First-principles data

perovskite SrTiO3 with 4 Ba for Sr in 8 formula units, one quasi-random cell, (110) film at -2% biaxial strain, space group Ama2, pseudocubic axes a ≤ b, single domain at 0 K and fixed strain
functional: DFT (PBEsol)
remark: the same calculation in r2SCAN+rVV10 missed its lab check; for one orientation of the dopants; seems to include a switch that may be irreversible; the cell is polar, so this may be a frozen ferroelectric's response; omits the quantum motion that keeps real SrTiO3 non-polar
out-of-plane differential permittivity averaged over fields from −1 to +1 MV/cm: 373
P_ind normal to the film (E = 1 MV/cm, stiffer sense): 5.16 μC/cm²
energy-storage density W at 1 MV/cm normal to the film in the stiffer sense: 2.44 J/cm³

surface reaction SiHOCH₃* → SiOCH₃* + H* over ZrSi₂(021), Si-terminated, axes c < a < b
functional: rev-vdW-DF2
remark: the barrier may be too low, as DFT didn't follow the whole path
TS Si···H distance (bond cleavage): 2.08 angstrom
rigid-slab imaginary frequency at the first-order saddle point, given as a positive number: 682 cm⁻¹
q_Bader(ads) at the TS: -0.49 e
ZPE correction to E_a,fwd: -0.09 eV

AlN, vacancy–scandium complex (V_{Al}–Sc_{Al}), net spin 1 μB at charge -2 and 0 μB at charge -3, in a metastable form at charge -2
functional: r2SCAN meta-GGA
remark: such energies were too low in their lab check
vertical emission energy for radiative capture of an electron by the defect in charge state -2: 1.92 eV
vertical photoionization energy for electron emission from charge state -3: 3.16 eV
vertical optical emission energy, defect to valence band, charge -3 before capture: 1.74 eV
vertical valence-band-to-defect transition energy, initial charge -2: 2.99 eV

α-cristobalite SiO2(101) with 4.9 single silanols per nm², Cl atom (in C6H18ClInSbSi2; bonded to In; accepting an H bond from O) of the adsorbed product of the step O-InCl2* + Sb(SiMe3)3 → O-InCl(Sb(SiMe3)2)* + SiMe3Cl (earlier: InCl3 monomer binds at O-H and loses Cl as HCl), coverage 0.61 per nm²
functional: r2SCAN+rVV10
remark: the product may have lower forms
length of the Cl–In bond: 2.39 angstrom
H···acceptor distance of the hydrogen bond accepted from O: 2.19 angstrom
Δz above the uppermost heavy atom of the adsorbate-free surface: 1.9 angstrom

AlP (F-43m) with 6.25% of the Al atoms replaced by C (1.5×10²¹ cm⁻³), periodic array of neutral dopants, at the undoped r2SCAN lattice, no spin-orbit coupling
functional: r2SCAN meta-GGA
remark: not checked against measurements
CB group velocity divided by that of the pristine host, corrected for supercell folding and taken at the level one electron per impurity atom would reach: 0.82
unfolded conduction-band spectral weight at the Fermi level expected for one electron per dopant: 64 %
contribution of carbon orbitals to the conduction band at the hypothetical Fermi surface for one electron per dopant: 13 %
conduction-band character from the original atom on the dopant site before substitution, at the one-electron-per-dopant Fermi level: 3.6 %

OH-terminated amorphous InGaZnO₄ (6.9 OH nm⁻²), reaction OH* + EtOH → OEt* + H2O (surface group's replacement), 1.16 nm² cell
functional: r2SCAN+rVV10
remark: one patch of a glass that a learned potential made
equilibrium length of the product's newly created Ga-O bond: 2.15 angstrom

Ir(100) with a 1,5-cyclooctadiene adlayer, 1.19 nm² cell, cod: 1,5-cyclooctadiene
functional: RPBE//rev-vdW-DF2
remark: not checked against measurements; lies above a mixture of thinner and denser layers in rev-vdW-DF2
integral adsorption energy per adsorbate at 2.5 nm⁻² (negative if bound): -0.20 eV

MgZnSe₂ (P-4m2, no. 115), niobium at the zinc position, an ordered alloy
functional: r2SCAN+rVV10
Bader charge of the Nb atom in charge state +3: 1.80 e
Bader charge of the Nb atom in charge state +2: 1.66 e
Bader charge of the Nb atom in charge state +1: 1.47 e
Bader charge of the Nb atom in charge state 0: 1.19 e